* Sr2AgAl in P21/m, (010) surface, 9.3 Å film: DFT-LDA work function 2.24 eV
* ScNi2Sb in P63/mmc, (11-20) surface, 10.5 Å film: r²SCAN work function 4.25 eV
* CaLa in P4/nmm, (110)-oriented surface, film thickness 10.5 Å: MS-B86bl work function 2.62 eV
* TiTa in P4/nmm, (100)-oriented surface, film thickness 14.7 Å: HSE work function 3.48 eV
* BaAg in Pnma, (010)-oriented surface, film thickness 7.3 Å: SOGGA work function 2.51 eV
* IrNiSe4 in C2/m, free-standing 2D crystal, 1-layer slab: rev-vdW-DF2 work function 5.37 eV
* Ni3GeSi2, (001) thin film, ~8 Å slab cut parallel to the {101} planes of the tetragonal parent structure: HSE12s (remark: doubtful) work function 4.64 eV
* BaPtGa3, (100) film, about 11 Å thick, with Ge for the outermost Ga: GGA-PBEsol work function 3.73 eV
* CoPt2Ni4 in R3m, (11-20) surface, 3.9 Å film: r²SCAN+rVV10 work function 4.72 eV
* La2Ir2Cu in Immm, (100) surface, 8.6 Å film: r²SCAN work function 2.96 eV
* MnNi4Ge in C2/m, (100) surface, 15.0 Å film: r²SCAN work function 4.31 eV
* Pd2P in Fm-3m, (111) surface, 13.0 Å film: BEEF-vdW work function 4.62 eV
* PdAgF4 in P21/c, (001)-oriented surface, film thickness 8.4 Å: r²SCAN work function 7.01 eV
* Y4Ir2Pd in R-3m, (10-11)-oriented surface, film thickness 12.3 Å: HSE work function 2.82 eV
* Rh3CuZn2 in Cmmm, (010) surface, 6.3 Å film: r²SCAN work function 4.93 eV
* ZrCuGa in F-43m, (110)-oriented surface, film thickness 6.3 Å: HSE work function 4.03 eV
* ZrPdNiSn in F-43m, (110)-oriented surface, film thickness 4.5 Å: HSE work function 4.07 eV
* Cu2O3 in Fdd2, (110)-oriented surface, film thickness 11.2 Å: GGA-PBEsol work function 6.89 eV
* CoPt2Ni, (100) thin film, approximately 9 Å in thickness, {110}-oriented in the parent tetragonal frame, ruthenium in place of the outermost platinum: HISS (remark: doubtful) work function 4.54 eV
* La2SbSe, (11-20) thin film, thickness ≈ 9 Å, indexed as {110} in the underlying cubic cell: GGA-PBEsol work function 3.19 eV
* LaPdAuSn2 in P21/m, (010)-oriented surface, film thickness 9.2 Å: HISS+SOC work function 4.26 eV
* La4PdZn in P4/mcc, (101)-oriented surface, film thickness 7.0 Å: r²SCAN work function 2.92 eV
* Ni2TeSe3 in R-3m, free-standing 2D crystal, 2-layer slab: rVV10 work function 5.02 eV
* Y3Sc7, (100) thin film, thickness ≈ 8 Å, indexed as {110} in the underlying cubic cell: r²SCAN work function 3.12 eV
* Rh2Ge, (100) thin film, thickness ~11 Å, Co replacing the outermost Rh atoms: GGA-PBEsol work function 4.48 eV
* RhPd5 in P4/mmm, (110)-oriented surface, film thickness 3.9 Å: HSE work function 5.06 eV
* Pd8Cu in I4/mmm, (110) surface, 11.5 Å film: r²SCAN work function 5.07 eV
* Zr2BTe in P63/mmc, (11-20)-oriented surface, film thickness 7.2 Å: r²SCAN work function 3.75 eV
* Co3Ga2 in P4/mmm, (110)-oriented surface, film thickness 5.9 Å: GGA-PBEsol work function 4.91 eV
* YCu4Al2 in I4/mmm, (101)-oriented surface, film thickness 7.9 Å: vdW-DF3-opt2 work function 4.92 eV
* SrRh2Sn2 in P4/nmm, (100)-oriented surface, film thickness 6.8 Å: optPBE-vdW work function 3.90 eV
* 2H-NbTe2, free-standing 2D crystal, 1-layer slab: r²SCAN+D3(BJ) work function 5.15 eV